Within LDA, TeMoO₆ (P4/mbm) (remark: doubtful: the gap is so narrow that the bands may be inverted) is found to have an average electron effective mass of 0.17 mₑ.
Sr₃Zr₂HfO₉ (P3̄m1) (at the lattice parameters of Ba₃Zr₂HfO₉) was studied in PW91, where its average electron effective mass equals 0.52 mₑ.